Computed values

HSE06 on r2SCAN geometries run on amorphous indium zinc oxide with an atomic In:Zn ratio of 1:3, Zn atom (bonded to 5 O; 3.01 Å from the defect) at an O vacancy (charge +2; the missing O was bonded to 4 Zn; nearest metals Zn at 1.8 Å, Zn at 1.9 Å, Zn at 2.0 Å, Zn at 2.1 Å and Zn at 3.0 Å) (remark: such values missed their lab check; a learned potential made the glass) finished: ⁶⁷Zn C_Q = 18.7 MHz
r2SCAN meta-GGA run on amorphous indium gallium oxide with an atomic In:Ga ratio of 1:5, In atom (bonded to 4 O; to 5 O without the defect; 3.83 Å from the defect) at an O vacancy holding one H (charge +1; as H on metal; the missing O was bonded to 3 Ga; nearest metals Ga at 1.9 Å, Ga at 2.1 Å, Ga at 2.4 Å, Ga at 3.4 Å and Ga at 3.6 Å) (remark: such values missed their lab check, which had only other elements; a learned potential made the glass; includes a lasting rearrangement of the glass; the sign means little, as η is near 1) finished: ¹¹⁵In nuclear quadrupole coupling constant (C_Q) = 333 MHz, quadrupolar asymmetry parameter ηQ = 1
r2SCAN meta-GGA run on wurtzite ZnO, sulfur substitutional on oxygen complexed with a vacant zinc site (S_{O}–Va_{Zn}), most stable geometry for each charge state (remark: not checked against measurements) finished: relaxation volume in charge state +1 with the Fermi level at the valence band maximum = 8.6 Å³, relaxation volume in charge state +1 with the Fermi level at the conduction band minimum = 10.2 Å³, dΔE_f/dε for (001) in-plane biaxial strain (positive in tension), q = +1, εF = 0 at the VBM = -67 meV/%, strain sensitivity of the defect formation energy under [100] uniaxial tensile stress, signed minimum over orientations (q = +1, Fermi level at VBM) = -38 meV/%, maximum strain derivative of the defect formation energy over orientations, uniaxial tension along [100], charge state +1, Fermi level at the VBM = 10 meV/%
ωB97X-D3(BJ) run on gas-phase ligand-exchange TS for NbI5 + Al(C2H5)3 → Nb(C2H5)I4 + Al(C2H5)2I, spin multiplicity 1, reaction step 1/2 finished: r(Al–I) for the bond made in the reaction = 3.47 angstrom, MBO(Al–I) for the bond formed during the reaction = 0.09
r2SCAN meta-GGA run on amorphous oxide with a metal composition of In:Ga:Zn = 4:1:1, In atom (with a share of the trapped electrons; neighbours O at 2.06, 2.15 and 2.15 Å; nearest metal In at 2.74 Å; 4.9 Å from the defect) at interstitial H (charge -1; as a hydroxyl; nearest metals Zn at 2.5 Å, In at 2.5 Å, In at 2.7 Å, In at 2.8 Å and In at 3.0 Å) (remark: such values missed their lab check, which had only other elements; a learned potential made the glass; metals trap two of the electrons, and in HSE06 such forms are almost never as stable as charge +1; includes a lasting rearrangement of the glass) finished: ¹¹⁵In nuclear quadrupole coupling constant (C_Q) = -344 MHz, quadrupolar asymmetry parameter ηQ = 0.65
ωB97X-D3(BJ) run on the transition state of the gas-phase abstraction Ir(Me-amd)(CO)2 + OH → Ir(CH3NC(CH2)NCH3)(CO)2 + H2O, doublet path; Me-amd: N,N'-dimethylacetamidinate finished: magnitude of the imaginary wavenumber = 1326 cm-1, additional inter-reactant Ir–O bond distance = 2.28 angstrom, MBO of the extra Ir–O bond between the two reactants = 0.40, net charge of the first reactant fragment from Hirshfeld population analysis = 0.14 e, net spin population (α − β) on the first reactant moiety = 0.83
RPBE run on diffusion of the pair of substitutional P and a vacancy on Si sites along the (110) twin boundary in MnP-type NiSi (remark: not checked against measurements) finished: migration barrier along [001] = 1.71 eV, migration barrier along [1-10] = 1.71 eV, excess migration barrier over bulk for the easiest direction = 0.33 eV, migration barrier in the easiest direction minus the bulk's, plus the segregation energy = -0.33 eV
r2SCAN-D4//ωB97X-D3(BJ) run on reaction Fe(OAc)3(g) + e⁻ → Fe(OAc)2⁺(g) + OAc(g) + 2e⁻ (remark: not checked against measurements) finished: thermochemical reaction threshold ΔE(0 K) = 10.65 eV
r2SCAN-D4//ωB97X-D3(BJ) run on product complex in the TaI4 + GeH3I abstraction channel of the gas-phase TaI5 + GeH3 reaction, doublet spin state (remark: not checked against measurements; strong spin-orbit coupling is left out) finished: enthalpy relative to the separated reactants at 298 K = -99.4 kJ/mol
r2SCAN meta-GGA run on Y-for-W substitution in amorphous W36Si14N50, averaged over the different sites (remark: not checked against measurements; a learned potential made the glass; sites were chosen for an easy hop of the host's atom) finished: vacancy-mediated migration barrier into an adjacent W vacancy = 1.11 eV
r2SCAN+rVV10 run on an NbOI2-type monolayer of TaOFCl (F above, Cl below), relaxed from a polar start (remark: it has no polar well) finished: M–O chain-axis lattice parameter = 3.819 angstrom, lattice vector length along the halogen-bridged axis = 6.279 angstrom, metal dimerization, long minus short metal-metal distance across the halogen bridges = 0.697 angstrom
r2SCAN on r2SCAN+rVV10 geometries run on bare GaN(10-10) surface, reacted iPrOH (split into C3H7O (on Ga) and H (on N)), coverage = 1.01/nm2 (remark: other products may be lower) finished: E_vac(with adsorbate) − E_vac(without adsorbate) = -0.10 eV
rev-vdW-DF2 run on surface reaction AlH(CH3)2* → Al(CH3)2* + H* over Al3Sc(111) (Al/Sc termination) at an acac coverage of 2.5 per nm², 2.03 nm² cell, acac: acetylacetonate (remark: the layer rearranges into a higher form than its reference, and a lower one may exist) finished: r(Al···H) of the scissile bond in the transition structure = 2.12 angstrom, imaginary frequency of the transition state (magnitude, rigid slab) = 224 cm-1, Q_ads^TS (Bader, net) = -0.84 e, ΔZPE‡ (forward) = -0.06 eV
RPBE on r2SCAN geometries run on RhAl in No. 221, ruthenium diffusion via vacancies, begun from Ru on an Al site and an Al vacancy, lowest pair configuration with Ru relocated to an Rh site (remark: not checked against measurements; an upper bound; activation energies built on it missed their lab check) finished: migration barrier in all three dimensions = 2.24 eV, E_saddle,max (solute hops) − E_min (solute–vacancy pair) = 1.94 eV
PBEsol on HSE06 geometries run on zircon-type HfSiO4, boron substitutional on silicon complexed with a silicon-on-hafnium antisite defect (B_{Si}–Si_{Hf}), charge -2, spin 1/2, about Cs symmetry, nucleus: Hf with 8 O at 2.10 to 2.32 Å, 3.34 Å from the atom with the most spin, mean of 2 alike (remark: the isotropic part lacks core polarization) finished: Hf-177 isotropic HFCC = -1.63 MHz, dipolar ¹⁷⁷Hf hyperfine coupling constant T (A∥ = a_iso + 2T) = -0.14 MHz
DD-PBE0 on HSE06 geometries run on MgO in Fm-3m, F on O's site next to a vacancy of Mg, charge 0, spin 1/2, about C4v symmetry (remark: HSE06, which gave the structure, may spread the hole too far) finished: net spin magnetization summed over all F sites = 0.00 electrons, net spin magnetization summed over all Mg sites = -0.01 electrons, net spin magnetization summed over all O sites = 1.01 electrons
r2SCAN meta-GGA run on amorphous In-Ga oxide (In:Ga = 1:2), Ga atom (neighbours O at 1.83, 1.84 and 1.87 Å; H at 1.62 Å; nearest metal Ga at 3.00 Å; 1.44 Å from the defect) at an O vacancy holding one H (charge -1; as H on metal; the missing O was bonded to 1 In and 3 Ga; nearest metals Ga at 1.4 Å, Ga at 2.0 Å, Ga at 2.3 Å, In at 3.1 Å and Ga at 3.3 Å) (remark: such values missed their lab check; a learned potential made the glass; metals trap two of the electrons, and in HSE06 such forms are almost never as stable as charge +1) finished: quadrupole interaction constant C_Q of the ⁷¹Ga nucleus = -20.3 MHz, quadrupolar asymmetry parameter ηQ = 0.67
r2SCAN+rVV10//rev-vdW-DF2 run on the reaction ZrHCl3* → ZrCl3* + H* on Al-terminated D023-ZrAl3(110) (remark: the same calculation in rev-vdW-DF2 missed its lab check) finished: barrier height from the adsorbed reactant to the transition state = 0.78 eV
HSE06 hybrid DFT run on indium dangling bond with two P neighbours and one O neighbour plus an added F atom, near an Al2O3/InP(001) (In-terminated) interface, InP side of interface 2 with Al2O3 (lower InP(001) face, cation-terminated), distance 0.3 Å (remark: one site in one model; the defect moves or rebonds away from this site; the site was built around H, so may be tight; a lower structure may be missing; the passivant also bonds to other atoms; not checked against measurements) finished: E_bind(F) (relative to the isolated atom, εF at the VBM of InP, positive if exothermic) = 3.83 eV, binding energy relative to an isolated F atom with the Fermi level at midgap of InP (positive = bound) = 4.49 eV, Eb vs. free F atom (EF = Ec of InP, > 0 if bound) = 5.15 eV
PBEsol on HSE06 geometries run on rutile SnO2, niobium substitutional on tin complexed with a zinc substitutional on tin (Nb_{Sn}–Zn_{Sn}), charge 0, spin 1/2, about Cs symmetry, nucleus: Sn with 6 O at 2.04 to 2.09 Å, 4.82 Å from the atom with the most spin, mean of 2 alike finished: Voronoi atomic spin population ρ = -0.001 electrons
detailed balance with unit sticking on r2SCAN+rVV10//rev-vdW-DF2 run on surface-bound MoBr4 on silicon-terminated Mo5Si3(110) (remark: the same calculation in rev-vdW-DF2 missed its lab check on binding energies; some starts fell apart, so it may be short-lived) finished: log10(k_des/s⁻¹) at 200 °C = -13.2, log10(k_des/s⁻¹) at 300 °C = -7.8, log10(k_des/s⁻¹) at 400 °C = -4.0
r2SCAN meta-GGA run on amorphous indium zinc oxide with an atomic In:Zn ratio of 1:5, O atom (bonded to 1 In and 3 Zn; 3.57 Å from the defect) at an O vacancy holding one H (charge -1; as H on metal; the missing O was bonded to 2 In and 1 Zn; nearest metals In at 1.7 Å, Zn at 1.8 Å, In at 2.6 Å, Zn at 2.8 Å and In at 3.0 Å) (remark: not checked against measurements; a learned potential made the glass; it may ionize in a larger cell; metals trap two of the electrons, and in HSE06 such forms are almost never as stable as charge +1; without the cell's charged background, about 0.2 eV higher per unit of positive charge; with the core hole its sign may differ) finished: O 1s BE shift (initial state only) vs. mean O BE of the defect-free film = 0.27 eV, O 1s BE shift (initial state only, same atom, defective minus pristine) = -0.05 eV
r2SCAN+rVV10 run on amorphous Si2N2O surface bearing 1.7 NH2 groups, 3.4 OH groups and 3.4 NH groups per square nanometer, etch step (*NH)2(*O)Si(OH) + HCl(g) → (*NH)2SiCl(OH) + *OH (HCl breaking the Si-O back bond), site: Si, initial bonds: O 1.62 Å, O 1.66 Å, N 1.70 Å, N 1.73 Å, bond broken: 1.66 Å, cell area: 1.18 nm² (remark: one patch of a glass that a learned potential made; one site of one small amorphous model; the saddle covers only a later part of the step; the surface is metastable, as it has a lower form) finished: Si-Cl distance at the transition state (a bond that the reaction forms) = 2.37 Å, O-H distance at the transition state (a bond that the reaction forms) = 0.98 Å, chlorine–hydrogen separation in the transition state for the bond that breaks = 2.64 angstrom, silicon–oxygen separation in the transition state for the bond that breaks = 2.17 angstrom
optB88-vdW//rev-vdW-DF2 run on surface reaction Ir(CH2CHCH2)(CO)3_ads → Ir(CH2CHCH2)(CO)2_ads + CO_ads on Ir(111) with an O precoverage of 7.4 × 10¹⁴ atoms/cm², supercell area of 1.61 nm² (remark: the same calculation in rev-vdW-DF2 missed its lab check on clean surfaces' barriers) finished: apparent activation energy relative to the gas-phase reactant = -2.40 eV